wurtzite AlN [P63mc], Mg on Al's site next to Y on Al's site, charge -1, atom: Mg with 4 N at 2.00 to 2.06 Å, part of the defect
functional: HSE06 ΔSCF on r2SCAN geometries
remark: such values missed their lab check, which had only other elements; the frozen core may make Mg's shifts 10 to 20% too large
ΔEB(Mg 2p) relative to Mg_Al (q = -1): 0.01 eV

α-Al2O3 [R-3c], Ge on Al's site next to Mg on Al's site, charge 0, atom: Mg with 6 O at 1.93 to 2.13 Å, part of the defect
functional: HSE06 ΔSCF on r2SCAN geometries
remark: such values missed their lab check, which had only other elements; the frozen core may make Mg's shifts 10 to 20% too large
ΔEB(Mg 2p) relative to Mg_Al (q = -1): 0.59 eV